Computed values

Compound; Symmetry; Theory; Plasma frequency ωp [eV]; RMS Fermi velocity [×10⁵ m/s]; Interconnect figure of merit ρλ [×10⁻¹⁶ Ω m²]; Lowest Drude plasma frequency [eV]; Highest plasma frequency ωp in any direction [eV]; Resistivity × MFP along the best axis [×10⁻¹⁶ Ω m²]
La2Rh4SbAs3; P-4m2; DFT (r2SCAN); 3.49; 4.13; 17.7; 2.71; 3.82; 14.8
Y2ZrIn; P4/mmm; DFT (r2SCAN); 3.02; 3.82; 21.6; 2.16; 3.38; 17.8
MgZrZn17; R3m; DFT (r2SCAN); 3.79; 6.34; 23.3; 3.71; 3.93; 22.4
InSnSb; Cm; r2SCAN+rVV10; 6.33; 10.7; 13.7; 4.51; 7.70; 9.64
1T-LiTiS2; P-3m1; DFT (r2SCAN); 2.31; 3.27; 31.6; 1.15; 2.71; 23.2
Ti2Ta4W3; P-3m1; DFT (r2SCAN); 4.81; 4.11; 9.66; 4.56; 4.93; 9.13
MgTi3Zn4; Pmmm; DFT (r2SCAN); 2.21; 2.87; 31.2; 1.41; 3.26; 15.2
La8Ir4Pt; C2/m; DFT (r2SCAN); 2.54; 3.14; 25.9; 2.31; 2.75; 23.1
Ba2Au4ZnIn3; P-4m2; DFT (r2SCAN); 4.16; 5.21; 16.4; 3.90; 4.29; 14.7
SrRhSn; C2/m; DFT (r2SCAN); 3.03; 4.79; 27.5; 1.37; 4.66; 12.5
Mg3Ag4Ga; I4/mmm; DFT (r2SCAN); 6.64; 11.8; 13.7; 5.05; 7.31; 11.5
La7CoAu2; C2/c; DFT (r2SCAN); 1.67; 1.77; 34.1; 1.50; 1.85; 29.8